{"formula": "NaBaLaBr6", "sg": "P3", "case": "+0.5% biaxial strain in the (0001) plane", "xc": "r²SCAN+D4", "remark": "doubtful", "hole effective mass (harmonic mean over directions) [mₑ]": 1.927}
{"formula": "CoPt2Ni3", "sg": "Pmmm", "case": "at 4 GPa", "xc": "r2SCAN", "cell length a [Å]": 2.624, "unit-cell parameter c [Å]": 7.880, "D_calc [g/cm³]": 14.21, "average nearest-neighbour interatomic distance [Å]": 2.493, "mean bond length between the Co site and its 12 nearest neighbours [Å]": 2.530}